Formula	Symmetry	Case	Theory	Remark	Result
gaseous Mo(EtCp)⁻	-	septet, anion of: (ethylcyclopentadienyl)molybdenum	ωB97X-D3(BJ)	-	shortest distance from the central molybdenum atom to a ligand carbon atom 2.565 Å; largest Mo–C separation between centre and ligand 2.572 Å
cubic yttrium oxide	Ia-3	P in an interstitial position	G0W0 from r²SCAN + r²SCAN relaxation energies	a lower state may be missing; the host's gap may be too narrow; not converged with the cell's size; not checked against measurements	transition level ε(−/+) measured from the VBM 4.00 eV; transition level ε(3−/−) measured from the VBM 4.48 eV
Σ3 asymmetric tilt grain boundary with (22-1) and (001) boundary planes about the [1-10] axis in CsCl-type RhAl	-	-	r2SCAN	not checked against measurements	GB energy 1.268 J/m2; area-normalized excess volume 0.35 Å
interstitial H in amorphous In-Ga-Zn-O with an In:Ga:Zn atomic ratio of 2:1:1	-	structure 1, 171 atoms per cell, EF = EC, μ = ½E(H2)	DD-PBE0	a learned potential made the glass; not checked against measurements; includes a lasting rearrangement of the glass	ΔEf of OH adjacent to two trapped electrons at its lowest-energy site (q = -1) -0.31 eV
low-density amorphous structure of InGaZnO4 at 5.53 grams per cubic centimetre	-	O atom (neighbours Ga at 1.84 Å (which has 4 O), Zn at 1.98 Å (4 O), In at 2.17 Å (5 O), Ga at 2.27 Å (5 O)), pristine structure from quench run 1, 1 eV line broadening, absolute energy scale set by the measured peak of ZnO	r²SCAN with a full core hole	not checked against measurements; a learned potential made the glass	O K-edge σ_abs at peak 1 of 3 1.19 Mb; O K-edge XAS peak cross-section (peak 2 of 3) 0.59 Mb; absolute height of the 3rd of 3 oxygen K-edge absorption peaks 0.64 Mb
SiO2 in non-crystalline form	-	one HF molecule, diffusion bottleneck of a single cell, in an Si9O9 ring, centered 2.19 Å from the closest atom of the guest-free glass, closest contact d(H–O) = 1.76 Å	transition-state theory on r²SCAN+rVV10	not checked against measurements; a learned potential made the glass; uncertain by an order of magnitude or more; a real film may be far more permeable	log10 permeability coefficient (mol m⁻¹ s⁻¹ Pa⁻¹) for that cell at 200 °C, dilute gas -16.3; log10 permeability coefficient (mol m⁻¹ s⁻¹ Pa⁻¹) for that cell at 400 °C, dilute gas -15.9; log10 permeability coefficient (mol m⁻¹ s⁻¹ Pa⁻¹) for that cell at 900 °C, dilute gas -15.4
bare W(110) surface	-	reaction [CH3S]* + HfCl4 → Cl* + [CH3S]HfCl3 at a full inhibitor layer of methanethiol (bound by MeSH → CH3S* + ½ H2; 8.1 per nm²), less one molecule per cell,, cell footprint 1.48 nm², gas pressure set to 10 Pa	transition-state theory on rev-vdW-DF2//r²SCAN+rVV10	not checked against measurements; a lower path may exist; the reference layer relaxed to a lower form; with estimated vibrations	Arrhenius activation energy for reaction from the adsorbed state (250 °C) 1.28 eV; log10 of the first-order rate constant for reaction of the adsorbed species, in s⁻¹, at 250 °C -1.1; log10 γ (γ = reaction probability per collision) at 250 °C -15.2
rutile tin dioxide	-	Mo in an interstitial position	HSE06	a lower state may be missing; less sure for a partly filled d or f shell; the host's gap may be too narrow; this method missed its lab check	transition level ε(2+/3+) measured from the VBM 2.53 eV; transition level ε(2+/3+) measured down from the CBM 0.33 eV
wurtzite gallium nitride	-	Pt in an interstitial position, N↑ − N↓ equivalent to 0 μB at q = +2 and 1 μB at q = +1	HISS	other motions may carry the capture; such barriers missed their lab check, and real ones can be far lower	Marcus activation energy for electron capture by the defect in charge state +2 1.11 eV
reactant complex of the gas-phase ligand exchange MoH2Cp2 + AlCl3 → MoH2CpCl + AlCpCl2	-	singlet state	ωB97X-D3(BJ)	-	Mo–C separation for the bond that undergoes scission in the reaction 2.26 Å; Mayer bond order of the reaction's scissile Mo–C bond 2.61; Al–Cl separation for the bond that undergoes scission in the reaction 2.16 Å; Mayer bond order of the reaction's scissile Al–Cl bond 1.04; Mo–Cl separation for the bond created by the reaction 3.87 Å; Mayer bond order of the Mo–Cl bond formed in the reaction 0.02
Mo(110), with half a layer of O in threefold hollows (2×1)	-	C atom (bonded to 2 H, C and S) of intact adsorbed BuSH, coverage 0.89 per nm²	r²SCAN+rVV10	at best metastable, as a reacted form is lower	carbon–hydrogen bond length 1.09 Å; r(C-C) 1.51 Å; carbon–sulfur bond length 1.83 Å; height z (z = 0 at the top heavy atom of the adsorbate-free surface) 2.4 Å
the gas-phase reaction SnMe2F2 → SnMe2F + F	-	-	a collision-limit estimate on r²SCAN-D4//PBE0-D3(BJ)	not checked against measurements	upper-bound log10 k(p→∞) at 200 °C, with k in s⁻¹ -37.8; upper-bound log10 k(p→∞) at 300 °C, with k in s⁻¹ -28.2; upper-bound log10 k(p→∞) at 400 °C, with k in s⁻¹ -21.4
Σ11 (77-1)/(-5-57)[1-10] asymmetric tilt grain boundary in diamond-cubic C	-	-	r2SCAN	not checked against measurements; a lower structure may exist	Griffith work of fracture to the crystal's plain, relaxed surfaces 7.04 J/m2
gaseous WOBr4	-	name: tetrabromooxotungsten	ωB97M-V//ωB97X-D3(BJ)	not checked against measurements	IE_v 10.14 eV; adiabatic IP (cation undergoes rearrangement) 9.38 eV; EA_vert 3.86 eV; adiabatic electron affinity (EA_a) 4.04 eV; vertical photodetachment energy of the anion 4.18 eV
*CH2C → *CHC + *H over Rh(111)	-	-	RPBE//rev-vdW-DF2	not checked against measurements	reaction energy for separately adsorbed reactants and products 0.49 eV
hexagonal LaAuGe (lanthanum gold germanide)	P63mc	relaxed using the r2SCAN functional	r²SCAN with spin–orbit coupling + Boltzmann transport with a constant relaxation time	the same calculation in r2SCAN missed its lab check on Hall coefficients for a constant mean free path; the mean Hall coefficient's sign depends on the scattering that is assumed; so anisotropic that a polycrystal's value can lie far from the mean	ordinary Hall effect (OHE) coefficient in a weak a-axis magnetic field at 295 K (negative for electrons) 66.6 ×10⁻¹⁰ m³/C; normal Hall coefficient at 295 K in a weak magnetic field parallel to c (negative for n-type conduction) 87.3 ×10⁻¹⁰ m³/C; orientation-averaged normal Hall coefficient at 295 K (low field, negative for n-type conduction) 73.5 ×10⁻¹⁰ m³/C
reaction 3/2 [RhCl(CO)2]2(g) + 11/4 Si2H6(g) → Rh3Si4(s) + 3/2 SiCl2(g) + 6 CO(g) + 33/4 H2(g)	-	-	ωB97M-V with measured sublimation enthalpies and rev-vdW-DF2's formation energy of the solid	this method missed its lab check	enthalpy of reaction at 298 K -4.63 eV
the reaction CHCHCCCH* → CHCHC* + CHC* on Co/Si-terminated CoSi(100)	-	-	optB88-vdW//rev-vdW-DF2	not checked against measurements	reaction energy for separately adsorbed reactants and products 0.63 eV
Si(001)-2×1 with all other surface sites capped by H	-	band of the umbrella of SiH3 bonded to Ge (2 modes per cell) at the reacting site after the step Si2H6(g) → SiH3* + SiH3* (at the two atoms of one dimer (bare Ge and bare Ge)), slab model with a cell area of 2.4 nm²	PBEsol	the product may have lower forms	intensity-weighted band centre (harmonic) 799 1/cm
one Ta atom on a free-standing pristine WS2 monolayer with the trigonal prismatic 1H structure	-	-	r²SCAN+rVV10	this method missed its lab check; a lower state that displaces an atom of the sheet isn't counted	adsorption energy at the most stable site, relative to the isolated atom (positive = bound) 2.94 eV; most favourable site energy per Ta atom relative to bulk Ta 5.37 eV
amorphous indium zinc oxide (1:1 In:Zn) with one O replaced by N	-	on a threefold O site with In neighbors at 2.08, 2.12 and 2.15 Å in the pristine host, Fermi energy at the conduction band edge, with respect to ½N2 and ½O2	HSE06	a learned potential made the glass; not checked against measurements, and a related check on crystals missed; one site in one model; may include the glass's own relaxation	ΔEf (charge -1) 4.13 eV
β-silicon nitride	P63/m	Ir in an interstitial position, overall spin moment 1 μB when the defect charge is -2, 0 μB when it is -3, metastable arrangement when it is -3	r2SCAN	one charge is never the lowest (negative U); such barriers missed their lab check, and real ones can be far lower	classical barrier to electron trapping by the defect in charge state -2, from configuration-coordinate curves 0.12 eV; Marcus activation energy for electron capture by the defect in charge state -2 0.15 eV
dissociative electron attachment to gas-phase AlCl2(NCO) yielding AlCl(NCO)⁻ + Cl	-	-	r²SCAN-D4//ωB97X-D3(BJ)	not checked against measurements	minimum energy thermochemically required for the reaction at 0 K 2.82 eV
gaseous 2,2,6,6-tetramethyl-3,5-heptanedione (enol) (Hthd)	-	C atom (bonded to 3 H and C; C-C 1.54 Å; the higher in binding energy of 2 such; one of 2 alike), molecule in isolation	r²SCAN+rVV10	-	carbon–hydrogen bond length 1.09 Å